DFT results

When Cu3AgBr4 in P-43m is calculated with PW91, the hole effective mass (harmonic mean over directions) is 0.453 m0.
We ran DFT-LDA on a 2D sheet of ordered Cd0.5Zn0.5ClBr in Cm (1 layer thick) and found that its hole effective mass (harmonic mean over directions) is 0.806 m0.
We ran DFT (PBEsol) on ordered Mg0.25Cd0.75Se0.5Te0.5 in P3m1 and found that its hole effective mass (harmonic mean over directions) is 0.177 m0.
When Al2ScGaO6 in Cm is calculated with BLYP (remark: doubtful), the hole effective mass (harmonic mean over directions) is 2.843 m0.
We ran DFT-LDA on SbI3Cl2F6 in P-1 (remark: doubtful) and found that its hole effective mass (harmonic mean over directions) is 4.205 m0.
We ran r2SCAN meta-GGA on rocksalt strontium sulfide and found that its hole effective mass (harmonic mean over directions) is 0.558 m0.
We ran r2SCAN meta-GGA on In3Ga2P3As2 in Cm and found that its hole effective mass (harmonic mean over directions) is 0.117 m0.
When In4Se3S in Pm is calculated with PBE+D3(BJ), the hole effective mass (harmonic mean over directions) is 0.153 m0, the modulus of rigidity (Hill average) is 15.28 GPa, the E_Hill is 38.68 GPa and the VRH Poisson's ratio is 0.266.
When CsKAg2O2 in Immm is calculated with mBJ, the hole effective mass (harmonic mean over directions) is 1.766 m0.
We ran DFT (PBEsol) on a 2D sheet of ordered MoSe0.25S0.75Te (remark: doubtful) and found that its hole effective mass (harmonic mean over directions) is 7.098 m0.
When SnSiO4 in I41md is calculated with r2SCAN meta-GGA, the hole effective mass (harmonic mean over directions) is 1.417 m0 and the highest Gamma-point phonon wavenumber of the calculated cell is 885.3 cm-1.
When LiBiCl4 in C2/m is calculated with PBE+D3(BJ) (remark: doubtful), the hole effective mass (harmonic mean over directions) is 1.808 m0.
When Pb3ZrTiSnO9 in Pm is calculated with DFT-LDA (remark: doubtful), the hole effective mass (harmonic mean over directions) is 0.653 m0.
When In6P5As in Cm is calculated with DFT (PBE), the hole effective mass (harmonic mean over directions) is 0.102 m0.
We ran rev-vdW-DF2 on ZnCd4HgS6 in Pm and found that its hole effective mass (harmonic mean over directions) is 0.226 m0.
When CsPbBr2Cl in P4/mmm is calculated with DFT-LDA, the hole effective mass (harmonic mean over directions) is 0.118 m0, the modulus of rigidity (Hill average) is 9.75 GPa, the E_Hill is 26.10 GPa, the highest Gamma-point phonon wavenumber of the calculated cell is 152.6 cm-1, the VRH Poisson's ratio is 0.338 and the v_L (polycrystal) is 2.882 km/s.
When Ga5P3As2 in R3m is calculated with r2SCAN+D4, the hole effective mass (harmonic mean over directions) is 0.172 m0.
When Al2InP2As in Cm is calculated with PBE+D3, the hole effective mass (harmonic mean over directions) is 0.254 m0 and the ΔH_mix relative to In3P2As (Cm) and Al3P2As (Cm) is 14.34 meV/atom.
We ran SCAN on Li2PdH4 in I4/mmm and found that its hole effective mass (harmonic mean over directions) is 1.432 m0.
We ran AM05 on ordered Mg0.5Zn0.5Si0.5Ge0.5O3 in R3 and found that its hole effective mass (harmonic mean over directions) is 2.857 m0.
When Sb2Y3Al3N8 in Pm is calculated with DFT (PBEsol), the hole effective mass (harmonic mean over directions) is 1.082 m0.
When InGa4P5 in Cm is calculated with r2SCAN meta-GGA, the hole effective mass (harmonic mean over directions) is 0.249 m0.
We ran GLLB-SC on a sheet of W2Se3S in Cm (1 layer) and found that its hole effective mass (harmonic mean over directions) is 0.445 m0.
We ran revPBE+D3(BJ) on Na4Au2SbAs in Amm2 (remark: doubtful: the gap is so narrow that the bands may be inverted) and found that its hole effective mass (harmonic mean over directions) is 0.206 m0.
When ordered NaSbTe0.5Se1.5 in Pm is calculated with DFT (PBEsol) (remark: doubtful), the hole effective mass (harmonic mean over directions) is 0.630 m0.
We ran DFT-LDA on W2Mo2SeTe7 in Pm (remark: doubtful) and found that its hole effective mass (harmonic mean over directions) is 1.792 m0.
When ordered K0.5Rb0.5Mg2AsS in C222 is calculated with optB88-vdW (remark: doubtful), the hole effective mass (harmonic mean over directions) is 2.106 m0.
When InAlO3 in R32 is calculated with vdW-DF-cx (remark: doubtful), the hole effective mass (harmonic mean over directions) is 1.826 m0.
We ran PBE+D3(BJ) on a sheet of Ga2TeSe in R3m (3 layers) and found that its hole effective mass (harmonic mean over directions) is 1.189 m0.
We ran RPBE on Pb2ZrSnO6 in P4mm and found that its hole effective mass (harmonic mean over directions) is 1.264 m0.
When ordered Ge1.5Sn1.5N4 in Pm is calculated with DFT (PBEsol) (remark: doubtful), the hole effective mass (harmonic mean over directions) is 1.618 m0.
We ran DFT (PBE) on ordered Sn0.5Si0.25Ge0.25O2 in Immm and found that its hole effective mass (harmonic mean over directions) is 1.408 m0, its modulus of rigidity (Hill average) is 108.0 GPa, its E_Hill is 275.3 GPa, its highest Gamma-point phonon wavenumber of the calculated cell is 773.1 cm-1 and its ΔH_mix relative to SnGeO4 (Cmmm) and SnSiO4 (Cmmm) is 3.166 meV/atom.